First-principles data

Q: What does r²SCAN give for Mg4AuGa (R-3m)?
A: The field gradient Vzz (Ga) is 1.86 ×10²¹ V/m², the field gradient's asymmetry (Ga) is 0.00, the quadrupole coupling size (Ga) is 7.70 MHz and the highest NQR line (Ga) is 3.85 MHz.

Task: estimate the r²SCAN result for Hf4N5 (I4/m).
Answer: interband ε2 (0.5 eV) 24, interband ε2 (0.75 eV) 10, interband ε2 (1 eV) 5.1, interband ε2 (1.25 eV) 2.0, interband ε2 (1.5 eV) 1.8 and interband ε2 (2 eV) 1.4

Q: What does r²SCAN give for Ru3Sn5Y2 (Ibam)?
A: The field gradient Vzz (Y) is 4.88 ×10²¹ V/m² and the field gradient's asymmetry (Y) is 0.33.

Task: estimate the r²SCAN+U+rVV10 result for K6Fe3Br14 (P1).
Answer: electron mass (along a) 21 m_e